Computed values

compound; space group; method; elastic constant C44 [GPa]; Poisson's ratio (Hill average); longitudinal speed of sound in a polycrystal [km/s]; transverse speed of sound in a polycrystal [km/s]; elastic Debye temperature [K]
Sr₂AuP (strontium gold phosphide); Fm3̄m; DFT (PBEsol); 24.13; 0.250; 3.741; 2.160; 242.5